Within GGA-PBEsol, KBaFe4As4 in C2/m (+0.75% biaxial strain in the (100) plane) is found to have a magnetic moment per atom of 0.16 μ_B/atom. Within r²SCAN+rVV10, BiMnTe3 in C2/m is found to have a magnetic moment per atom of 0.00 μ_B/atom.